DFT results

Calculations on Cs5Pd2Pb8 (No. 65) with r2SCAN+rVV10 yield a density of 6.81 g/cm³, an energy above competing phases of 81 meV/atom, a cohesive energy of 2.79 eV/atom and a states at Fermi level of 0.28 per eV per atom. When Mn3P (I-4) is measured, the density is 6.698 g/cm³ (X-ray). Calculations on Mn3P (No. 82) with r²SCAN yield a density of 6.23 g/cm³, an energy above competing phases of 32 meV/atom, a cohesive energy of 3.65 eV/atom and a states at Fermi level of 0.58 per eV per atom. With r2SCAN+U, we obtain for LiMn3O2(BO3) (No. 6) a density of 3.64 g/cm³ and an energy above competing phases of 74 meV/atom. With r²SCAN, we obtain for BaP2N4 (No. 44) a density of 4.57 g/cm³, an energy above competing phases of 38 meV/atom and a cohesive energy of 5.00 eV/atom. Calculations on L12 NbRu3 (No. 221) with GGA-PBE yield a density of 11.14 g/cm³, an energy above competing phases of -38 meV/atom, a cohesive energy of 6.95 eV/atom and a states at Fermi level of 1.11 per eV per atom. With r²SCAN, we obtain for Sm3Tl5 (No. 63) a density of 11.06 g/cm³, an energy above competing phases of -28 meV/atom and a states at Fermi level of 0.46 per eV per atom. Calculations on La3TiSb5 (No. 193) with r2SCAN+rVV10 yield a density of 7.16 g/cm³, an energy above competing phases of -18 meV/atom, a cohesive energy of 4.69 eV/atom and a states at Fermi level of 0.31 per eV per atom. With r²SCAN, we obtain for Fe2VS4 (No. 2) a density of 4.16 g/cm³, an energy above competing phases of 63 meV/atom, a cohesive energy of 4.42 eV/atom and a states at Fermi level of 0.44 per eV per atom. With GGA-PBE, we obtain for BiRe2O6 (No. 15) a density of 9.97 g/cm³, an energy above competing phases of 25 meV/atom, a cohesive energy of 5.57 eV/atom and a states at Fermi level of 0.27 per eV per atom. With r²SCAN, we obtain for Cu3ZnO4(AsO4) (No. 160) a density of 5.61 g/cm³, an energy above competing phases of 181 meV/atom and a cohesive energy of 3.80 eV/atom. Calculations on KWOF5 (No. 107) with r2SCAN+rVV10 yield a density of 3.06 g/cm³, an energy above competing phases of 39 meV/atom and a cohesive energy of 4.99 eV/atom. With r2SCAN+rVV10, we obtain for PtTh2Cl2 (R-3m) a density of 8.85 g/cm³, an energy above competing phases of 77 meV/atom, a cohesive energy of 6.02 eV/atom and a states at Fermi level of 0.37 per eV per atom. Calculations on NaMgP (No. 62) with r²SCAN yield a density of 2.17 g/cm³ and a cohesive energy of 2.82 eV/atom. Calculations on BeCO3 (No. 174) with GGA-PBE yield a density of 1.12 g/cm³ and a cohesive energy of 5.99 eV/atom. Calculations on GeAs2O4F2 (C2/c) with GGA-PBE yield a density of 3.03 g/cm³ and an energy above competing phases of -13 meV/atom. With r²SCAN, we obtain for SrGa2 (No. 191) a density of 4.90 g/cm³, a cohesive energy of 3.09 eV/atom and a states at Fermi level of 0.38 per eV per atom.